Calculated properties

Compound & Symmetry & Case & Functional & Remark & Result \\
\hline
amorphous InGaZnO4 cooled from the melt at 3 K/ps & - & O atom (bonded to 1 In, 1 Ga and 1 Zn; 3.20 Å from the defect) at interstitial H (charge -1; as a hydroxyl; nearest metals In at 2.3 Å, Ga at 2.5 Å, In at 2.5 Å, Ga at 2.8 Å and Zn at 3.0 Å) & r2SCAN & not checked against measurements; a learned potential made the glass; metals trap two of the electrons, and in HSE06 such forms are almost never as stable as charge +1; without the cell's charged background, about 0.2 eV higher per unit of positive charge; with the core hole its sign may differ & initial-state O 1s binding-energy shift (relative to its element's mean in the defect-free film) -0.25 eV; initial-state O 1s binding-energy shift (relative to the same atom without the defect) 0.03 eV \\
Si0.5Ge0.5(100)-(2×1), with one H on each dimer atom, after replacing 0.8 H per nm² by Br & - & reaction H(surface) + 1/2 Br2(g) → Br(surface) + 1/2 H2(g), surface unit cell of 1.23 nm² & rev-vdW-DF2//r2SCAN+rVV10 & r2SCAN+rVV10 missed its lab check on metals; one random arrangement of the alloy & mean reaction energy (from zero up to this coverage) -1.36 eV \\
gaseous C20H40Cl2N4Si2 (SMILES CC(C)(C)N1C=CN(C(C)(C)C)[Si]1(Cl)[Si]1(Cl)N(C(C)(C)C)C=CN1C(C)(C)C) & - & from the crystal with space group P21/c, 4 formula units per primitive cell & rev-vdW-DF2 & - & dipole moment 1.48 D; mean Si-Cl bond length 2.134 Å; mean Si-N bond length 1.746 Å; mean Si-Si bond length 2.385 Å \\
amorphous In-Ga oxide (In:Ga = 1:1) & - & O atom (bonded to 3 In; 3.92 Å from the defect) at interstitial H (charge -1; as H on metal; nearest metals In at 1.8 Å, Ga at 2.3 Å, Ga at 2.9 Å, In at 3.0 Å and Ga at 3.2 Å) & r2SCAN & such values missed their lab check; a learned potential made the glass; usually not the lowest form at this charge & quadrupole coupling C_Q of ¹⁷O 5.87 MHz; field-gradient asymmetry η 0.65 \\
ZrCl4 adsorbed on the clean MgO(100) surface & - & 0.71 intact molecules per nm² & rev-vdW-DF2//r2SCAN+rVV10 & not checked against measurements; a bond of the surface opens & adsorption energy (negative if bound) -2.01 eV \\
amorphous In-Zn oxide (In:Zn = 1:2) & - & H atom (neighbours Zn at 1.73 Å (which has 4 O), Zn at 1.75 Å (5 O), Zn at 1.77 Å (4 O); nearest O at 2.39 and 2.41 Å) at interstitial H (charge -1; as H on metal; nearest metals Zn at 1.7 Å, Zn at 1.7 Å, Zn at 1.8 Å, Zn at 2.8 Å and In at 3.2 Å) & HSE06 on r2SCAN geometries & such values missed their lab check, which had only other elements; a learned potential made the glass; it may ionize in a larger cell; usually not the lowest form at this charge & quadrupole coupling C_Q of ²H -0.033 MHz; field-gradient asymmetry η 0.67 \\
cleavage of free Pd(PF3)3⁺ into Pd(PF3)2 and PF3 with the charge remaining on Pd(PF3)2 & - & - & ωB97M-V//ωB97X-D3(BJ) & not checked against measurements & dissociation energy at 0 K 0.90 eV \\
BN(C(CH3)(NCH(CH3)2))(CH(CH3)2) bound to the (0001) facet of Co & - & - & rev-vdW-DF2 & - & shortest bond from adsorbate B to surface Co 1.92 Å; shortest bond from adsorbate N to surface Co 2.02 Å; B-N bond length within the adsorbate 1.45 Å; longest N-C bond length within the adsorbate 1.49 Å; longest C-C bond length within the adsorbate 1.53 Å \\
amorphous InGaZnO_x (In/Ga/Zn molar ratio 10/1/1) & - & O atom (of a hydroxyl; neighbours In at 2.24 Å (which has 5 O), In at 2.29 Å (6 O), In at 2.34 Å (6 O); H at 0.974 Å; 0.97 Å from the defect) at interstitial H (charge +1; as a hydroxyl; nearest metals In at 2.6 Å, In at 2.7 Å, In at 2.8 Å, Ga at 3.0 Å and In at 3.2 Å), spectrum broadened by 1 eV, photon energies calibrated using the experimental ZnO peak & LAK with a full core hole on r2SCAN geometries & such values missed their lab check; a learned potential made the glass & onset of the O K-edge absorption (where the cross-section reaches 0.25 Mb) 533.51 eV; centroid of the O K-edge absorption (over 528 to 548 eV) 538.74 eV; peak energy of the O K-edge absorption (1st of 2 peaks) 535.6 eV; peak energy of the O K-edge absorption (2nd of 2 peaks) 541.6 eV \\
amorphous InGaZnO_x (In/Ga/Zn molar ratio 2/1/2) & - & O atom (neighbours Zn at 1.98 Å (which has 4 O), In at 2.12 Å (6 O), In at 2.14 Å (3 O); 3.44 Å from the defect) at an O vacancy holding one H (charge 0; as H on metal; the missing O was bonded to 2 In and 1 Ga; nearest metals Ga at 1.6 Å, In at 1.8 Å, In at 3.2 Å, Ga at 3.2 Å and Zn at 3.5 Å) & LAK on r2SCAN geometries & a learned potential made the glass; this form is never the stable one in HSE06 & net s spin on the atom (in its PAW sphere) 0.004 electrons; net p spin on the atom (in its PAW sphere) 0.076 electrons \\
gaseous [InCl2(OEt)]2 & - & - & PBE0-D3(BJ) & - & dipole moment 0.02 D; HOMO energy -8.98 eV; calculated HOMO-LUMO gap 6.66 eV; zero-point energy 383.9 kJ/mol; standard entropy at 298 K 612 J/(mol K); harmonic wavenumber of the strongest infrared band 1082 cm-1 \\
CClI + Cl⁺ + 2e⁻ channel in the electron ionization of gas-phase CCl2I & - & - & CCSD(T)//ωB97X-D3(BJ) & not checked against measurements & thermochemical threshold energy at 0 K 15.80 eV \\
gas-phase ion-pair formation e⁻ + PCl2(OEt) → PCl2⁻ + OEt⁺ (rearranged) + e⁻ & - & - & PBE0-D3(BJ)//ωB97X-D3(BJ) & not checked against measurements & thermochemical threshold energy at 0 K 8.43 eV \\
Ge–Os pair (neutral atoms, isolated) & - & lowest state identified, negative values mean the osmium end is negative & scalar-relativistic r2SCAN & - & dipole moment (1.4 Å apart) -0.75 D; dipole moment (1.5 Å apart) -0.14 D; dipole moment (1.6 Å apart) 0.55 D; dipole moment (1.8 Å apart) 0.86 D; dipole moment (2 Å apart) 0.76 D \\
Ga,Ta-codoped polar orthorhombic Hf0.5Zr0.5O2 (Pca2₁) with 6.25% Ga and 6.25% Ta on the cation sites & - & stress-free, one Hf14Zr14Ga2Ta2O64 SQS, most favourable unconstrained ferroelectric reversal path identified in a cell of 32 f.u. & r2SCAN & not checked against measurements & switching barrier 25.2 meV per formula unit \\
beryllium telluride & F-43m & 1/2[1-10](111) slip, glide set & r2SCAN & not checked against measurements & unstable stacking fault energy (also relaxed sideways) 841 mJ/m²; fraction of the slip at the energy's maximum (also relaxed sideways) 0.25 \\
an N dangling bond (backed by two Si and one Ga) near the interface of Si3N4 on the polar faces of Al0.25Ga0.75N & - & 1.4 Å into the amorphous Si3N4 from interface 1, the metal face, (0001), of Al0.25Ga0.75N against Si3N4, total charge +1, reaction: N-H + H on an anion → bare N + H2 & r2SCAN + harmonic transition-state theory & one path at one site in one model; a lower spin state wasn't relaxed; only H's modes are counted; no tunnelling; not checked against measurements & kinetic isotope effect on the forward rate, hydrogen over deuterium (at 125 °C) 7.3; kinetic isotope effect on the forward rate, hydrogen over deuterium (at 400 °C) 3.0; kinetic isotope effect on the reverse rate, hydrogen over deuterium (at 125 °C) 1.8; kinetic isotope effect on the reverse rate, hydrogen over deuterium (at 400 °C) 1.7 \\
the reaction MoO2Cl2* → MoO2Cl* + Cl* on Si-terminated tetragonal MoSi2(112) precovered with 7.3 O per nm² & - & 1.24 nm² cell & harmonic transition-state theory on RPBE//rev-vdW-DF2 & the layer has a lower arrangement that the search missed; the surface itself rearranges; may include a further rebuilding of the surface; may be too fast, as any rise to the separated fragments isn't counted & log10 of the reaction probability per collision from the gas (300 °C, if the layer doesn't block it) 0.0 \\
an adatom of Cl on free-standing monolayer GaS & - & - & HSE06 & such values missed their lab check & transition level above valence band (+1/0) 1.44 eV; transition level below conduction band (+1/0) 1.80 eV; transition level relative to the vacuum level (+1/0) -5.34 eV; transition level above valence band (0/-1) 1.96 eV; transition level below conduction band (0/-1) 1.27 eV; transition level relative to the vacuum level (0/-1) -4.81 eV \\
platinum dialuminide(210) surface & Fm-3m & outer planes as cut: Al2/Pt/Al2/Pt at depths of 0.0/0.7/1.3/2.0 Å & rev-vdW-DF2 & not checked against measurements & surface energy (at mid-range chemical potentials) 1.62 J/m²; surface energy (Al-poor limit) 1.69 J/m²; surface energy (Al-rich limit) 1.55 J/m² \\
initially clean (0001) facet of α-phase Al2O3 with HF adsorbed to a surface density of 10.2 × 10¹⁴ molecules/cm² & - & removal of one surface atom as AlF3(g), surface unit cell of 1.37 nm² & HSE06//r2SCAN+rVV10 & not checked against measurements; a rebuilt layer, which a real surface needn't reach; an upper bound & removal energy (at the easiest site found, with any ligands taken from the surface) 2.92 eV \\
β-Si3N4(0001) with surface densities of 6.0 nm⁻² for NH2 and 6.0 nm⁻² for NH & - & band of the bend of NH bonded to two Si (the highest in wavenumber of 4 such; one mode per cell) at the reacting site after the step N-HfCl3* + NH3 → N-HfCl2(NH2)* + HCl (earlier: HfCl4 binds at N-H and loses Cl as HCl), 1.5 nm² supercell & rev-vdW-DF2 & not checked against measurements; the product may have lower forms & infrared intensity (per cell, field normal to the surface) 0.0 km/mol \\
gas-phase reaction GeCl3(NC4H8) → GeCl3 + NC4H8 & - & NC4H8: pyrrolidino & a collision-limit estimate on PBE0-D3(BJ) & not checked against measurements & log10 of an upper bound on the high-pressure rate constant in s⁻¹ (200 °C) -11.0; log10 of an upper bound on the high-pressure rate constant in s⁻¹ (300 °C) -5.5; log10 of an upper bound on the high-pressure rate constant in s⁻¹ (400 °C) -1.7 \\
[Ti(C5H7O2)(OH)3(H2O)]⁰(aq) & - & distorted octahedral, singlet, ligand bound by 2 carbonyl O; ligand, in any protonation state: acetylacetonate & B3LYP-D4/C-PCM with no outer waters & - & O-H bond length of the most positive H 0.971 Å; zero-point energy 455.0 kJ/mol; coordination number of Ti 6 \\